Computed values

Calculations on RhSi (Pnma, orthorhombic) (0.2 at.% Si-rich) with RPBE + dilute-defect thermodynamics (remark: the same calculation in r2SCAN missed its lab check on diffusion in compounds) yield an effective activation energy at 300 °C of diffusion by the Si vacancy, formation plus migration (along a) of 4.87 eV.

Calculations on a C atom (bonded to 3 H and Si; one of 3 alike) of intact adsorbed SiHMe3 on bare Si(100) slab with p(2×2) dimer buckling (coverage = 0.85/nm2) with r²SCAN ΔSCF on r²SCAN+rVV10 geometries (remark: not checked against measurements) yield a core-level C 1s binding-energy shift (relative to C bonded to 3 H and Si in gaseous SiHMe3) of -0.38 eV, an initial-state part of the C 1s shift (relative to C bonded to 3 H and Si in gaseous SiHMe3) of 1.34 eV and a final-state (screening) part of the C 1s shift (relative to C bonded to 3 H and Si in gaseous SiHMe3) of -1.72 eV.

With hybrid DFT (HSE06), we obtain for Cuᵢ in α-quartz SiO₂ (charge +2, spin 1/2, about C1 symmetry, nucleus: O with 2 Si at 1.63 to 1.66 Å, 2.44 Å from the atom with the most spin) a net p spin on the atom (in its PAW sphere) of 0.010 electrons.

Calculations on the reaction Ta(HCl)N* → TaN* + HCl* on N-terminated ε-TaN(10-11) with r²SCAN+rVV10//rev-vdW-DF2 (remark: the same calculation in rev-vdW-DF2 missed its lab check; freeing the products takes more than this barrier; only an estimate, as no saddle converged; a reactant or product has no intact minimum) yield an activation barrier from the adsorbed reactant of 0.13 eV.

Calculations on a freestanding 0.63 nm (110) film of AlRu (Pm3̄m, cubic) (slab of 3 atomic layers, ordered F adlayer (7.9 atoms/nm²) on the top surface) with DFT (r2SCAN) yield a relaxed interlayer spacing (layers 1 and 2 from the top) of 2.072 Å and a relaxed interlayer spacing (layers 2 and 3 from the top) of 2.079 Å.

With r²SCAN with semicore states, we obtain for an O atom (bonded to 1 In, 1 Ga and 1 Zn at 1.81 to 2.09 Å) in amorphous InGaZnO₄ generated with a cooling rate of 3 K/ps (quenched structure 1, no defects) (remark: such values missed their lab check; a learned potential made the glass) a quadrupole coupling C_Q of ¹⁷O of 5.02 MHz.

With ωB97M-V//ωB97X-D3(BJ), we obtain for the gas-phase dissociative ionization e⁻ + HfCl3(OSiMe3) → HfCl2(OSiMe3) + Cl⁺ + 2 e⁻ (remark: not checked against measurements) a thermochemical threshold energy at 0 K of 18.32 eV.

With r²SCAN+rVV10, we obtain for OH-covered amorphous HfO₂ (6.7 nm⁻²) at a HF coverage of 6.7 nm⁻² (cell area 1.20 nm²) (remark: a rebuilt layer, which a real surface needn't reach; from a provisional projection; one patch of a glass that a learned potential made) a mean ICOHP of the intact back bonds to Hf before the modification (surface O bonded to 1 H of the added atoms) of -4.55 eV and a mean ICOHP of the intact back bonds to Hf after the modification (surface O bonded to 1 H of the added atoms) of -3.15 eV.

Calculations on acetic acid adsorbed on bare Ru(0001) (1.01 nm² cell) with r²SCAN+rVV10 yield a change in the cell's dipole moment on adsorption (positive if its positive end points outward) of 0.56 e Å, a change in work function on adsorption of -1.02 eV, a zero-point correction to the adsorption energy of -0.01 eV and a harmonic entropy of adsorption (250 °C, 1 bar) of -161 J/(mol K).

With scalar-relativistic MP2, we obtain for a pair of neutral Rb and Lu atoms in vacuum (lowest unrestricted SCF solution located) (remark: unlike r2SCAN's) a net number of unpaired spins (1.2 Å apart) of 2, a net number of unpaired spins (1.3 Å apart) of 2, a net number of unpaired spins (1.4 Å apart) of 2 and a net number of unpaired spins (1.5 Å apart) of 2.

With r²SCAN ΔSCF on HSE06 geometries, we obtain for a Si atom (bonded to 3 O at 1.61 to 1.67 Å and 1 Si at 2.31 Å; 1.4 Å from the defect's centre; 0.8 Å into the amorphous SiO2 from the interface) at an O vacancy (charge 0; 1.7 Å into the amorphous SiO2 from the interface) in a stack of amorphous SiO₂ with an amorphous Al₂O₃ overlayer (remark: atoms' shifts narrowly missed their lab check; one small model of the interface; the frozen core made Si's shifts 12% too large in test molecules) a core-level Si 2p binding-energy shift (relative to the same atom without the defect) of -0.67 eV.

With r²SCAN+rVV10, we obtain for the short-circuited Cu/PbZr₀.₅Ti₀.₅O₃/Cu heterostructure (tetragonal P4mm film, all layers (001)-oriented) (17 cation planes thick, ending in PbO, ordered alloy, fcc Cu strained to fit the film, single domain, planes counted from the interface that the polarization points away from) (remark: not checked against measurements; an interface reacted) a mean cation Bader charge in cation plane 1 of 1.28 e, a mean cation Bader charge in cation plane 2 of 2.44 e, a mean cation Bader charge in cation plane 3 of 1.39 e, a mean cation Bader charge in cation plane 4 of 2.46 e, a mean cation Bader charge in cation plane 5 of 1.40 e and a mean cation Bader charge in cation plane 6 of 2.46 e.

With DD-PBE0 on r²SCAN+rVV10 geometries, we obtain for anatase TiO₂ co-doped with 1 Ba substituting for Ti and 2 interstitial H per 8 formula units (lowest-energy config. found, stress = 0, SG Cm) (remark: not checked against measurements) a calculated band gap of 3.41 eV.

With PBE0-D3(BJ), we obtain for gaseous [In(OEt)3]2 a dipole moment of 0.01 D, a HOMO energy of -7.26 eV, a calculated HOMO-LUMO gap of 6.05 eV, a zero-point energy of 1104.4 kJ/mol, a standard entropy at 298 K of 818 J/(mol K) and a harmonic wavenumber of the strongest infrared band of 1146 cm-1.

Calculations on wurtzite ZnO doped with 16.7% Mg on the cation sites ((0001) film, equibiaxial strain +2%, one SQS realization, cell contents Zn₄₀Mg₈O₄₈) with r²SCAN+rVV10 yield a mean Bader charge of Zn of 1.28 e, a mean Bader charge of Mg of 1.74 e and a mean Bader charge of O of -1.36 e.

With RPBE on rescaled r²SCAN geometries, we obtain for a freestanding 1.1 nm (111) film of Rh (Fm3̄m, cubic) (5 ML thick) (remark: functionals differ widely on its moments) a density of states at the Fermi level of 1.74 states/(eV atom).

Calculations on rutile-structured TiO₂ with Ti-site co-substitution of 1 Be and 2 Ta per 16-f.u. supercell (lowest-energy config. found, zero-stress cell, s.g. Cm, ideal-rutile axes a ≤ b, monodomain, const. strain, 0 K) with DFT (LDA) (remark: the same calculation in r2SCAN+rVV10 missed its lab check; the rutile cell is partly reconstructed; the rutile cell can't hold a distortion that may lower it; the cell is polar, so this may be a frozen ferroelectric's response; undoped rutile TiO2 comes out much too soft) yield a lowest principal static permittivity of 94.3, a middle principal static permittivity of 108 and a highest principal static permittivity of 173.

With r²SCAN+rVV10, we obtain for a substrate-free film of 10 cation layers cut parallel to (0001) from a wurtzite-type GaN crystal (P63mc) (clean slab) (remark: not checked against measurements; the relaxation didn't fully converge) a mean cation Bader charge in cation layer 7 (counted from the polarization's positive face) of 1.62 e, a mean cation Bader charge in cation layer 8 (counted from the polarization's positive face) of 1.63 e, a mean cation Bader charge in cation layer 9 (counted from the polarization's positive face) of 1.64 e and a mean cation Bader charge in cation layer 10 (counted from the polarization's positive face) of 1.65 e.

With r²SCAN+rVV10//rev-vdW-DF2, we obtain for adsorbed layer of F atoms on Mo(321) (A = 1.11 nm²) (remark: may be too high, as it was run without spin) a mean formation energy per adsorbate (17.1 per nm², against F2(g)) of -4.13 eV and a mean formation energy per adsorbate (18.0 per nm², against F2(g)) of -4.07 eV.

With rev-vdW-DF2, we obtain for the reaction Ir(MeCp)(chd)* → Ir(cyclo[CH2CHCHCHCHCH])(MeCp)* + H* on Ir(111) (chd: 1,3-cyclohexadiene) (remark: this method missed its lab check) an activation barrier from the adsorbed reactant of 0.49 eV and an energy of the transition state relative to the gas-phase reactant of -0.69 eV.

Calculations on wurtzite GaN alloyed with Zn and Si at 8.33% and 8.33% of the cation sites, respectively (σ = 0, monodomain, single SQS configuration, Ga₄₀Zn₄Si₄N₄₈) with DFT (LDA) (remark: the same calculation in r2SCAN+rVV10 missed its lab check) yield a piezoelectric constant d33 of 2.7 pm/V, a piezoelectric constant d31 of -1.5 pm/V, a piezoelectric constant d15 of -3.3 pm/V and a piezoelectric constant d33,f of a clamped film (along c) of 1.95 pm/V.

Calculations on tricarbonyl(trimethylenemethane)ruthenium adsorbed on a full inhibitor layer of aniline (bound by aniline + OH* → C6H6N* + H2O; 2.7 per nm²) on amorphous TiO₂ with 4.1 OH/nm² (supercell area of 1.46 nm²) with r²SCAN+rVV10 (remark: one patch of a glass that a learned potential made) yield a shortest distance from the molecule's H to the surface's Ti of 2.84 Å, a height of the precursor's Ru above the undisturbed layer's top heavy atom of -0.3 Å and a net Bader charge of the adsorbed molecule of -0.03 e.

With optB88-vdW//r²SCAN+rVV10, we obtain for the reaction RuCp2 → C10H9Ru* + H* (by C-H scission; RuCp2 = bis(cyclopentadienyl)ruthenium) at a full inhibitor layer of aniline (bound by aniline → C6H6N* + ½ H2; 5.4 per nm²), less one molecule per cell, on Cu(111) (clean surface) (supercell area of 1.48 nm²) (remark: not checked against measurements) a reaction energy (from the separated reactants to the adsorbed products) of 2.08 eV.

Calculations on a free-standing 0.86 nm diameter [111] nanowire of W (Im-3m) (10 atoms per repeat) with RPBE on rescaled r²SCAN geometries yield a density of states at the Fermi level of 1.08 states/(eV atom).